{"formula": "Hf2Ti2Al3", "sg": "P6/mmm", "case": "+3% uniaxial strain along [1-100], other dimensions held", "xc": "DFT (r2SCAN)", "average distance from each atom to its closest neighbor [angstrom]": 2.676, "shortest Al–neighbor distance in the first coordination shell [angstrom]": 2.621, "d_max from Al to its first coordination shell [angstrom]": 3.012}
{"formula": "Ti5Rh4Al", "sg": "P4/mmm", "xc": "DFT (PBEsol)", "R(589 nm) [%]": 49.32, "optical constant n at 589 nm": 3.422, "extinction coefficient at 589 nm": 2.730, "optical constant n at 193 nm": 1.125, "extinction coefficient at 193 nm": 2.500, "frequency of the lowest Γ-point optical mode (negative values denote imaginary frequencies) [cm⁻¹]": 60.96}
{"formula": "CaAg2S2", "sg": "P-3m1", "case": "at 5 GPa", "xc": "DFT-LDA", "E_onset (α = 10 μm⁻¹) [eV]": 2.640, "R(589 nm) [%]": 25.98, "optical constant n at 589 nm": 3.035, "extinction coefficient at 589 nm": 0.344, "optical constant n at 193 nm": 2.038, "extinction coefficient at 193 nm": 1.742}
{"formula": "CaZnGe", "sg": "P63/mmc", "xc": "SevenNet-l3i5 (machine-learned potential)", "B0 [GPa]": 52}
{"formula": "MnPd9Au2", "sg": "P4/mmm", "xc": "PET-OMat-S (machine-learned potential)", "frequency of the lowest Γ-point optical mode (negative values denote imaginary frequencies) [cm⁻¹]": 59.50}
{"formula": "GeSi5", "sg": "C222", "case": "+3% biaxial strain in the (001) plane, other dimensions held", "xc": "GFN1-xTB (tight binding)", "remark": "doubtful", "electron effective mass [m₀]": 0.35}
{"formula": "WHf2Si2C5", "sg": "R3m", "xc": "SG4", "remark": "doubtful: it includes the strain energy of another functional's geometry", "heat of formation [eV/atom]": 0.1}
{"formula": "MgCdZn4Te6", "sg": "P3m1", "xc": "DFT (PBEsol)", "computed minimum direct band gap [eV]": 0.928}
{"formula": "CaCd3Se2Te2", "sg": "P3m1", "xc": "MS0", "electron effective mass [m₀]": 0.15}
{"formula": "NbIr3Al2", "sg": "P4/mmm", "xc": "AM05", "DOS near EF (about ±0.2 eV) [states/eV per atom]": 0.285}
{"formula": "Re2Co3Zn", "sg": "P-3m1", "xc": "DFT (r2SCAN)", "DOS near EF (about ±0.4 eV) [states/eV per atom]": 0.595, "spin polarisation in the vicinity of the Fermi level [%]": 28.55, "max. atomic spin moment ms [μB]": 1.735}
{"formula": "CaCoNi2Ga4", "sg": "R-3m", "xc": "DFT (PBEsol)", "frequency of the lowest Γ-point optical mode (negative values denote imaginary frequencies) [cm⁻¹]": 87.77}
{"formula": "CoAg2Cu2", "sg": "I4/mmm", "case": "+2% biaxial strain in the (001) plane", "xc": "DFT (PBEsol)", "DOS near EF (about ±0.2 eV) [states/eV per atom]": 0.747, "spin polarisation in the vicinity of the Fermi level [%]": -59.25, "max. atomic spin moment ms [μB]": 1.443, "orbital moment of the most magnetic element [μB]": 0.103, "strain energy [meV per atom]": 2.132, "average in-plane normal stress (+ tensile, − compressive) [GPa]": 1.180}
{"formula": "IrRu4Ni3", "sg": "P2/m", "xc": "vdW-DF3-opt2", "average volume per atom [Å³/atom]": 13}
{"formula": "Cr2Hf2C3", "sg": "C2/m", "xc": "DFT (r2SCAN)", "heat of formation [eV/atom]": -0.6}
{"formula": "CdBiI", "sg": "P21/m", "xc": "rVV10", "⟨d⟩ from the Bi site to its 4 NNs [angstrom]": 3.277}
{"formula": "Ba3P2O2S6", "sg": "P-3m1", "xc": "MACE-MPA-0 (machine-learned potential)", "remark": "without LO-TO splitting", "highest-frequency Γ mode without LO–TO splitting [cm⁻¹]": 1024}
{"formula": "GaAlSTeSe", "sg": "P1", "case": "-1.5% biaxial strain in the (100) plane", "xc": "rSCAN", "average volume per atom [Å³/atom]": 26}
{"formula": "CO2 (carbon dioxide)", "sg": "Pa-3", "case": "+1.5% uniaxial strain along [110]", "xc": "DFT-LDA", "remark": "doubtful", "mh* (harmonic average over directions) [m₀]": 5.115}
{"formula": "W2SnTe4Se2", "sg": "P3m1", "xc": "rVV10", "computed band-gap energy [eV]": 0.0}
{"formula": "NbV5", "sg": "P-3m1", "xc": "DFT (PBEsol)", "computed band-gap energy [eV]": 0.0}
{"formula": "La4GeP2Se", "sg": "Imma", "xc": "vdW-DF-C09", "remark": "doubtful: it includes the strain energy of another functional's geometry", "configurational energy (P2/m ordering taken as zero) [meV per atom]": -0.093}
{"formula": "K2BaMnV2O8", "sg": "P-3m1", "case": "+2% biaxial strain in the (11-20) plane, other dimensions held", "xc": "EV93", "remark": "doubtful", "mh* (harmonic average over directions) [m₀]": 8.609}
{"formula": "SrBeSi", "sg": "Pnma", "xc": "HSEsol", "computed band-gap energy [eV]": 0.0}
{"formula": "Mn2RuGa", "sg": "P4/mmm", "case": "on the lattice of Mn2FeGa", "xc": "DFT (PBEsol)", "orbital moment of the most magnetic element [μB]": 0.035}
{"formula": "NbAuAl", "sg": "P63/mmc", "xc": "hybrid DFT (HSE06)", "DOS near EF (about ±0.2 eV) [states/eV per atom]": 0.421, "arithmetic mean of the Voigt and Reuss shear moduli [GPa]": 81.04, "VRH Young's modulus [GPa]": 210.2, "C11 [GPa]": 295.7, "C12 [GPa]": 139.2, "C13 [GPa]": 106.0}
{"formula": "BaNiTe2O8", "sg": "R-3", "case": "spins parallel", "xc": "LDA+U", "total magnetic moment per atom [μB/atom]": 0.2}
{"formula": "Ta6HfRu", "sg": "I4/mmm", "xc": "PET-MAD-S 1.6 (machine-learned potential)", "heat of formation [eV/atom]": -0.1}
{"formula": "Pd3Fe7", "sg": "C2/m", "xc": "PET-OMat-S (machine-learned potential)", "heat of formation [eV/atom]": 0.0}
{"formula": "PdS (palladium(II) sulfide)", "sg": "P63/mmc", "case": "+1% biaxial strain in the (0001) plane", "xc": "DFT (PBEsol)", "relative change in the (0001) interplanar spacing [%]": -1.046}
{"formula": "Ti4SnC2Se", "sg": "P-6m2", "xc": "DFT (r2SCAN)", "average volume per atom [Å³/atom]": 14}
{"formula": "Au2ZnGa3", "sg": "P-4m2", "xc": "OFR2", "computed band-gap energy [eV]": 0.0}